Crystal, Symmetry, Case, Theory, Remark, Surface energy [J/m2]
Ti2PtNi2, P4/mbm, "(100) surface, 13.4 Å film", HISS, doubtful: it includes the strain energy of another functional's geometry, 2.6
Hf2Rh2In, P4/mbm, "(100) surface, 3.8 Å film", SevenNet-l3i5 (machine-learned potential), -, 1.3
In2CoNiSb2, R3m, "(11-20)-oriented surface, t_film = 8.7 Å", DFT (r2SCAN), -, 0.8
FePdSb4, P21/c, "(001) surface, 6.4 Å film", PET-OMat-S (machine-learned potential), -, 0.4
Ta3Zn2N, P4132, "(001) surface, 5.2 Å film", DFT (PBEsol), -, 2.9
NiB (nickel monoboride), I4_1/amd, "(110)-oriented surface, t_film = 5.2 Å", TM, doubtful: it includes the strain energy of another functional's geometry, 2.2
Sc3VRu4, P4/mmm, "(110)-oriented surface, t_film = 8.8 Å", hybrid DFT (HSE06), doubtful: it includes the strain energy of another functional's geometry, 2.3
Pt2Cu5, C2/c, "(001)-oriented surface, t_film = 6.8 Å", DFT (PBEsol), -, 2.2
CoAg3Cu2, C2/m, "(100)-oriented surface, t_film = 4.1 Å", MACE-MPA-0 (machine-learned potential), -, 1.0
SmSF, P4/nmm, "(100)-oriented surface, t_film = 3.9 Å", hybrid DFT (HSE06), doubtful: it includes the strain energy of another functional's geometry, 0.3
YScSi, I4/mmm, "(100)-oriented surface, t_film = 8.3 Å", AM05, doubtful: it includes the strain energy of another functional's geometry, 1.5
Sc6In2N, Fm-3m, "(111)-oriented surface, t_film = 10.3 Å", DFT-LDA, doubtful: it includes the strain energy of another functional's geometry, 1.5
Pd2TeSe2S, P21, "(100) surface, 12.2 Å film", DFT (r2SCAN), doubtful: it includes the strain energy of another functional's geometry, 0.4
IrRhNi2Al4, R-3m, "(11-20)-oriented surface, t_film = 4.2 Å", MACE-MPA-0 (machine-learned potential), -, 1.6
Zr3CoGe2, Pnma, "(001)-oriented surface, t_film = 15.6 Å", DFT (PBEsol), -, 1.9
SrScAgSSe2, Cmcm, "(110)-oriented surface, t_film = 11.5 Å", MS1, doubtful: it includes the strain energy of another functional's geometry, 0.6
CaScAu4, P4/mmm, "(101) surface, 13.3 Å film", DFT (PBEsol), -, 1.3
Mg2HfPt3, P-3m1, "(10-10) surface, 7.9 Å film", hybrid DFT (HSE06), doubtful: it includes the strain energy of another functional's geometry, 1.6
Pr2O2Te (praseodymium oxytelluride), I4/mmm, "(101)-oriented surface, t_film = 7.6 Å", PET-OMat-S (machine-learned potential), -, 0.8
MnAl (manganese aluminum), Pm-3m, "(110)-oriented surface, t_film = 6.2 Å", r2SCAN+rVV10, -, 1.7
Fe3Co2, I4/mmm, "(001) surface, 21.1 Å film", DFT (PBEsol), -, 3.0
orthorhombic-I hafnia, -, "(010)-oriented surface, t_film = 15.0 Å", DFT (r2SCAN), -, 2.1
Li2TaO3, C2/m, "(010)-oriented surface, t_film = 8.8 Å", LAK, doubtful: it includes the strain energy of another functional's geometry, 1.8
Ti2In2N, R-3m, "(11-20)-oriented surface, t_film = 9.4 Å", SevenNet-0 (machine-learned potential), -, 1.1
ordered Cs1.5Rb0.5KSb, P3m1, "(11-20)-oriented surface, t_film = 12.3 Å", hybrid DFT (HSE06), doubtful: it includes the strain energy of another functional's geometry, 0.2
Au4Ag5, I4/mmm, "(100)-oriented surface, t_film = 8.6 Å", DFT (PBEsol), -, 1.2
BaGa, I4/mmm, "(100)-oriented surface, t_film = 3.7 Å", DFT (PBEsol), -, 0.7
Ca2PdIn, P4/mmm, "(110)-oriented surface, t_film = 7.4 Å", DFT (PBEsol), -, 0.8
SrPdSi, P2_13, "(001)-oriented surface, t_film = 6.5 Å", r2SCAN+rVV10, doubtful: it includes the strain energy of another functional's geometry, 1.2
KAuO2 (potassium aurate), Cmcm, "(100)-oriented surface, t_film = 4.3 Å", PET-OMat-S (machine-learned potential), -, 0.2
Ag2Cu3Al8, Cmmm, "(110)-oriented surface, t_film = 6.8 Å", DFT (r2SCAN), -, 1.1
Mg4Pt2Ag, R-3m, "(10-11)-oriented surface, t_film = 11.5 Å", DFT (PBEsol), -, 1.3